Simulation summary

monoclinic tantalum tungsten carbide (Ta$_4$WC$_5$) [C2/m], (100) surface, 13.5 Å slab by vdW-DF-cx => E$_{vac}$ − E$_F$ 4.1 eV
trigonal neodymium oxysulfide (Nd$_2$O$_2$S) [P$\bar{3}$m1], (10$\bar{1}$1) surface, 6.0 Å slab by PBEsol => E$_{vac}$ − E$_F$ 1.8 eV
YCo2BGe [I4mm], (100) surface, 5.6 Å film by r2SCAN => E$_{vac}$ − E$_F$ 4.1 eV
AuRhO2 [P63/mmc], (10-10) surface, 8.0 Å film by PBEsol (remark: doubtful) => E$_{vac}$ − E$_F$ 4.9 eV
CaRuSn [P4/nmm], (100) surface, 6.8 Å film by PBEsol => E$_{vac}$ − E$_F$ 3.6 eV
Cr2B [I4/mcm], (101) surface, 6.5 Å film by PBEsol => E$_{vac}$ − E$_F$ 4.3 eV [measured: Cr2B (phase not stated): work function = 2.58 eV (298 K)]
MnP-type ZrTe [Pnma], (110) surface, 5.0 Å film by HSE06 => E$_{vac}$ − E$_F$ 3.9 eV
rhombohedral Hf$_2$CSb [R$\bar{3}$m], (11$\bar{2}$0) surface, 5.1 Å slab by rev-vdW-DF2 => E$_{vac}$ − E$_F$ 4.4 eV
hexagonal intermetallic CoPdNi$_2$ [P$\bar{6}$m2], (11$\bar{2}$0) surface, 7.7 Å slab by BEEF-vdW => E$_{vac}$ − E$_F$ 4.8 eV
hexagonal intermetallic Y$_3$RhIn$_2$Al$_3$ [P$\bar{6}$2m], (10$\bar{1}$0) surface, 6.2 Å slab by HSE06 => E$_{vac}$ − E$_F$ 3.3 eV
trigonal Ta$_2$Mo$_2$CN [P$\bar{3}$m1], (10$\bar{1}$0) surface, 13.4 Å slab by r2SCAN+SOC => E$_{vac}$ − E$_F$ 3.9 eV
tetragonal Ru$_2$GeSn [P4/mmm], (110) surface, 8.7 Å slab by v2-sregTM => E$_{vac}$ − E$_F$ 4.7 eV
CaRuGa2 [Pnma], (100) surface, 11.0 Å film by r2SCAN-L => E$_{vac}$ − E$_F$ 4.0 eV
tetragonal intermetallic Hf$_5$TaFe$_4$ [P4/mmm], (101) surface, 9.2 Å slab by HSE06 => E$_{vac}$ − E$_F$ 3.8 eV
cubic intermetallic WIr$_3$ [Pm$\bar{3}$m], (111) surface, 4.5 Å slab by PBEsol => E$_{vac}$ − E$_F$ 5.3 eV
tetragonal intermetallic Hf$_4$ZnGa [P4/mcc], (101) surface, 8.1 Å slab by HSE03 => E$_{vac}$ − E$_F$ 3.7 eV